Computed values

According to r2SCAN, Ca2FeN2 (space group C2/m) has a Fe 3d electron count per atom (filled states) of 6.4, a centroid of the occupied Fe 3d PDOS (E_VBM = 0) of -3.06 eV, a N 2p electron count per atom (filled states) of 4.6 and a centroid of the occupied N 2p PDOS (E_VBM = 0) of -3.00 eV. According to r2SCAN, CoMnFeS4 (space group P4122) has a S 3p electron count per atom (filled states) of 4.8 and a band center ε_3p − EF of occupied S states of -3.87 eV. At the r2SCAN+U level, NpAc3O7 (space group Cmcm) shows an Ac 6d electron count per atom (filled states) of 1.0, a centroid of the occupied Ac 6d PDOS (E_VBM = 0) of -3.03 eV, an Ac 5f electron count per atom (filled states) of 0.4, a centroid of the occupied Ac 5f PDOS (E_VBM = 0) of -2.34 eV, a Np 6d electron count per atom (filled states) of 1.5 and a centroid of the occupied Np 6d PDOS (E_VBM = 0) of -3.92 eV. According to r2SCAN, Pt8PdNi2 (space group C2/m) has a Ni 3d electron count per atom (filled states) of 8.6, a band center ε_3d − EF of occupied Ni states of -2.27 eV, a Pd 4d electron count per atom (filled states) of 9.2, a band center ε_4d − EF of occupied Pd states of -2.85 eV, a Pt 5d electron count per atom (filled states) of 9.0 and a band center ε_5d − EF of occupied Pt states of -3.43 eV. At the r2SCAN level, Nb4VGe3 (space group I4/mcm) shows a Ge 4p electron count per atom (filled states) of 2.9 and a band center ε_4p − EF of occupied Ge states of -3.77 eV. According to r2SCAN+U, Zn3Cr4P6O24 (space group P-1) has an O 2p electron count per atom (filled states) of 5.1 and a centroid of the occupied O 2p PDOS (E_VBM = 0) of -3.84 eV. According to r2SCAN+U, MgTaMoO6 (space group P42nm) has a Ta 5d electron count per atom (filled states) of 2.3, a centroid of the occupied Ta 5d PDOS (E_VBM = 0) of -4.79 eV, a Mo 4d electron count per atom (filled states) of 3.4, a centroid of the occupied Mo 4d PDOS (E_VBM = 0) of -4.45 eV, an O 2p electron count per atom (filled states) of 5.0 and a centroid of the occupied O 2p PDOS (E_VBM = 0) of -3.45 eV. At the r2SCAN+U+rVV10 level, CrI2Cl (space group C2/m) shows a Cr 3d electron count per atom (filled states) of 4.6, a centroid of the occupied Cr 3d PDOS (E_VBM = 0) of -2.78 eV, an I 5p electron count per atom (filled states) of 5.2, a centroid of the occupied I 5p PDOS (E_VBM = 0) of -2.14 eV, a Cl 3p electron count per atom (filled states) of 5.4 and a centroid of the occupied Cl 3p PDOS (E_VBM = 0) of -3.57 eV.